Calculated properties

| Compound | Symmetry | System | experiment | Theory | Remark | Result |
|---|---|---|---|---|---|---|
| Bi2SnS4 | R-3m | - | Bi2SnS4 (hexagonal): band gap = 0.54 eV | HSE06 hybrid DFT | - | calculated energy band gap 1.0 eV |
| Mg2ZrSn | P4/mmm | - | - | r2SCAN meta-GGA | - | ΔHf -0.3 eV per atom |
| As2Si2Y5 | Cmce | - | - | r2SCAN meta-GGA | - | ΔHf -1.2 eV per atom |
| LaSSb | Pnma | - | - | r2SCAN meta-GGA | - | net magnetization 0.0 μB/atom |
| FeCo4Al3 | P4/mmm | - | - | r2SCAN meta-GGA | the magnetic order is undecided | maximum on-site magnetic moment 3.04 μB; saturation magnetic polarisation Js 0.70 T; magnitude of the spin polarisation of the Fermi-level density of states 45 %; energy of the lowest non-ferromagnetic order relative to the ferromagnetic state -1 meV per magnetic atom |
| Y4BiTe3 | R-3m | - | - | r2SCAN+rVV10 | - | bulk modulus B0 66 GPa |
| MnGe2Se4 | P21/m | - | - | r2SCAN+rVV10 | - | calculated energy band gap 0.4 eV |
| RuSiZr | P-62m | - | - | DFT (PBEsol) | - | mass per unit volume 7.83 g cm⁻³; energy relative to the most stable decomposition products 7 meV atom⁻¹; electronic density of states at the Fermi level N(EF) 0.44 per eV per atom |
| BaCu2GeSe4 | P3_121 | - | - | an optimally tuned hybrid (PBE-based, with a spin-orbit correction) | - | calculated lowest direct band gap minus fundamental band gap from the optimally tuned hybrid 0.00 eV |
| GaInSe3 | P6_1 | - | - | r2SCAN+rVV10 | - | net magnetization 0.0 μB/atom |
| Cs2K7 | R-3m | - | - | r2SCAN meta-GGA | - | volume per atom 91 Å^3/atom |
| Al2Ge2Sc | P-3m1 | - | - | DFT (PBEsol) | - | mass per unit volume 4.29 g cm⁻³; energy relative to the most stable decomposition products 36 meV atom⁻¹; electronic density of states at the Fermi level N(EF) 0.35 per eV per atom |
| Ga2Mo | Cmcm | (010) facet, slab: large | - | RPBE | - | ΔE_O (RPBE) 0.53 eV; *H2O adsorption energy ΔE from RPBE -0.13 eV; relative adsorption energy Ead(O) − Ead(H2O) at the RPBE level 0.66 eV |
| S3Ti | P2_1/m | (001) facet | - | r2SCAN+rVV10 | - | surface energy per unit area 0.2 J m-2 |
| GeSnTe2 | Pm | - | - | the study of doping limits (r2SCAN+rVV10, against HSE06's band edges) | - | CBM energy minus n-type Fermi-level pinning energy 0.572 eV; VBM-referenced Fermi energy at the hole-doping limit -0.74 eV |
| Be2MgTe3 | Cc | - | - | r2SCAN meta-GGA | - | ΔHf -0.6 eV per atom |
| IrLaMg3 | Pnma | - | - | r2SCAN+rVV10 | - | volume per atom 23 Å^3/atom |
| Ag3CuS2 | I4_1/a | (101) facet | - | r2SCAN meta-GGA | perhaps lowered by a distortion | surface energy per unit area 0.4 J m-2 |
| UWC2 | Pnma | - | - | r2SCAN+rVV10 | - | volume per atom 13 Å^3/atom |
| B2LaRu2 | Fddd | (110) facet | - | r2SCAN meta-GGA | - | vacuum work function 4.2 eV |
| Pr4Sn15Sr | P4/mmm | bromine in an interstitial position | - | r2SCAN meta-GGA | with one Sn atom pushed out of its site | change in cell volume induced by one extra bromine atom 64.2 Å³ |
| S3SnSr | Pnma | - | - | r2SCAN meta-GGA | - | ΔHf -1.3 eV per atom |
| ε-InNi | P6/mmm | - | - | r2SCAN meta-GGA | - | bulk modulus B0 118 GPa |
| C3Nb2Ti | P-3m1 | - | - | r2SCAN meta-GGA | - | mass per unit volume 6.85 g cm⁻³; energy relative to the most stable decomposition products 9 meV atom⁻¹; atomisation energy per atom 7.49 eV per atom; electronic density of states at the Fermi level N(EF) 0.31 per eV per atom |
| RbYO2 | R-3m | - | - | an estimate of Ce³⁺'s light (r2SCAN+U ΔSCF and a learned potential's force constants, scaled to measurement) | - | estimated Ce³⁺ 5d→4f emission energy 1.85 eV |
| Ce4S4Te3 | C2/m | - | - | r2SCAN+rVV10 | the magnetic order is undecided | net magnetization 0.0 μB/atom |
| Ti | Fm-3m | - | - | r2SCAN meta-GGA | the magnetic order is undecided | maximum on-site magnetic moment 0.37 μB; saturation magnetic polarisation Js 0.00 T; magnitude of the spin polarisation of the Fermi-level density of states 0.00 %; energy of the lowest non-ferromagnetic order relative to the ferromagnetic state -1 meV per magnetic atom |
| AgF4Li2 | P2_1/c | - | - | HSE06 hybrid DFT | - | calculated energy band gap 2.9 eV |
| Al6Lu17MnO36 | P1 | - | - | r2SCAN meta-GGA | the magnetic order is undecided | net magnetization 0.1 μB/atom |
| ZnMnB4C16N16 | P-3m1 | - | - | r2SCAN+rVV10 | - | ΔHf 0.2 eV per atom |
| CdMgPd | P6_3/mmc | (0001) facet | - | r2SCAN meta-GGA | - | surface energy per unit area 1.1 J m-2 |
| AsKZn | P6_3/mmc | - | - | r2SCAN meta-GGA | - | mass per unit volume 3.79 g cm⁻³; energy relative to the most stable decomposition products -103 meV atom⁻¹; atomisation energy per atom 2.34 eV per atom |